Simulation summary

[r2SCAN+rVV10] surface-hydroxylated (-111)-oriented monoclinic HfO₂ carrying 2.3 terminally bound and 2.3 bridged OH per nm², RuO4 adsorbed, 1.31 nm² of surface per supercell: supercell dipole moment change due to adsorption, positive when the positive end points to the vacuum = -0.15 e Å, zero-point energy (ZPE) contribution to the adsorption energy = 0.05 eV, harmonic adsorption entropy at 250 °C and 1 bar = -187 J/(mol K)
[transition-state theory on optB88-vdW//r2SCAN+rVV10] pristine (100) surface of TiN, reaction Ru(cymene)(chd) → Ru(chd)* + cymene* (Ru(cymene)(chd) = (1,3-cyclohexadiene)(p-cymene)ruthenium) at a full inhibitor layer of bis(dimethylamino)dimethylsilane (bound by SiMe2(NMe2)2 → SiC4H12N* + C2H6N*; 1.1 per nm²), less one molecule per cell,, 1.78 nm² surface unit cell, gas-phase pressure of 10 Pa (remark: not checked against measurements; from a constrained structure, not a true saddle; with estimated vibrations): log10[k(250 °C)/s⁻¹] for the adsorbed precursor state reacting = -9.2